Within r²SCAN, a Se-on-O substitution (Se_O) in ilmenite lithium niobate (1 in 24) is found to have a lattice constant a of 5.275 Å, a unit-cell parameter c of 14.75 Å, an average distance from the impurity site to the 4 nearest atoms of 2.546 Å and a change in cell volume per atom of 6.545 %.

Within r²SCAN, a Pt-on-Co substitution (Pt_Co) in cubic MgZrIrCo [F4̄3m, No. 216] (1 in 8) is found to have a lattice constant a of 6.336 Å, an average distance from the impurity site to the 8 nearest atoms of 2.779 Å and a change in cell volume per atom of 2.775 %.

Fe2AlGe [Fm-3m] was studied in r²SCAN, where its lattice constant a equals 5.660 Å.

Within PBEsol, orthorhombic BaScAuTe₃ [Cmcm, No. 63] is found to have a lattice constant a of 4.332 Å, a unit-cell edge length b of 14.60 Å, a unit-cell parameter c of 11.04 Å, a calculated density of 7.254 g/cm3, a mean nearest-neighbour (NN) spacing of 2.887 Å and a minimum nearest-neighbour distance of 2.715 Å.

Y3SeS2 [P-3m1] was studied in r²SCAN, where its lattice constant a equals 3.961 Å and its unit-cell parameter c equals 9.719 Å.

tetragonal Sr₂Cu₄GeP₃ [P4̄m2, No. 115] was studied in r²SCAN, where its lattice constant a equals 4.139 Å and its unit-cell parameter c equals 9.971 Å.

A Pt-on-Li substitution (Pt_Li) in orthorhombic NaLi₂AsO₄ [Pmn2₁, No. 31] (25% Pt) was studied in r²SCAN, where its lattice constant a equals 7.166 Å, its unit-cell edge length b equals 5.146 Å, its unit-cell parameter c equals 5.279 Å, its average distance from the impurity site to the 4 nearest atoms equals 2.321 Å and its change in cell volume per atom equals 6.849 %.

Within r²SCAN, orthorhombic SrCuO₂ [Cmmm, No. 65] is found to have a lattice constant a of 5.523 Å, a unit-cell edge length b of 5.525 Å, a unit-cell parameter c of 3.449 Å, a calculated density of 5.780 g/cm3, a mean nearest-neighbour (NN) spacing of 2.116 Å and an avg. distance from Sr to its 8 NNs of 2.605 Å. In experiments on SrCuO2 (Cmcm), the density is 5.32 g/cm³ (single crystal, X-ray density).

Within r²SCAN, a Si-on-Ga substitution (Si_Ga) (10-fold site) in rhombohedral Mg₆Ga₅N [R3̄c, No. 167] (1 in 10) is found to have a lattice constant a of 6.535 Å, a unit-cell parameter c of 34.48 Å, an average distance from the impurity site to the 10 nearest atoms of 2.793 Å and a change in cell volume per atom of -0.555 %.

Within r²SCAN, a Br-on-At substitution (Br_At) (site 1 of 4) in monoclinic CdAt₃ [C2, No. 5] (1 in 24) is found to have a lattice constant a of 13.09 Å, a unit-cell edge length b of 7.093 Å, a unit-cell parameter c of 9.420 Å, an average distance from the impurity site to the 2 nearest atoms of 2.657 Å and a change in cell volume per atom of -0.848 %.

monoclinic Pb₂Cd₆S₃Se₅ [Cm, No. 8] was studied in PBEsol, where its lattice constant a equals 28.98 Å, its unit-cell edge length b equals 4.311 Å and its unit-cell parameter c equals 7.624 Å.

Within r²SCAN, a Cl-on-F substitution (Cl_F) in tetragonal YSeF (yttrium fluoroselenide) [P4/nmm, No. 129] (1 in 16) is found to have a lattice constant a of 3.894 Å, a unit-cell parameter c of 7.141 Å, an average distance from the impurity site to the 8 nearest atoms of 2.776 Å and a change in cell volume per atom of 1.935 %.

hexagonal Co₄Ni₃ [P6₃/m, No. 176] was studied in r²SCAN, where its lattice constant a equals 6.550 Å, its unit-cell parameter c equals 3.989 Å, its calculated density equals 9.226 g/cm3, its mean nearest-neighbour (NN) spacing equals 2.449 Å and its minimum nearest-neighbour distance equals 2.448 Å.

A Be-on-Si substitution (Be_Si) in tetragonal Ta₂Si (ditantalum silicide) [I4/mcm, No. 140] (1 in 8) was studied in r²SCAN, where its lattice constant a equals 6.155 Å, its unit-cell parameter c equals 5.022 Å, its average distance from the impurity site to the 10 nearest atoms equals 2.562 Å and its change in cell volume per atom equals -0.961 %.

Within r²SCAN, rhombohedral CaPdCuGa [R3m, No. 160] is found to have a lattice constant a of 4.301 Å, a unit-cell parameter c of 14.81 Å, a calculated density of 5.873 g/cm3, a mean nearest-neighbour (NN) spacing of 2.604 Å and a minimum nearest-neighbour distance of 2.513 Å.

Within r²SCAN, tetragonal MnCoZn₂ [I4/mmm, No. 139] is found to have a lattice constant a of 3.653 Å, a unit-cell parameter c of 7.686 Å, a calculated density of 7.920 g/cm3, a mean nearest-neighbour (NN) spacing of 2.583 Å and a minimum nearest-neighbour distance of 2.583 Å.